{"formula": "Ca3LaSe4", "sg": "Cmmm", "case": "-0.75% uniaxial strain along [010]", "xc": "PET-OMAD-S (machine-learned potential)", "energy relative to the unstrained cell [meV/atom]": 0.576, "uniaxial stress, positive in tension [GPa]": -0.952}
{"formula": "ScNi2Ga7", "sg": "I4/mmm", "xc": "DFT-PBEsol", "volume [Å³ per atom]": 15.4}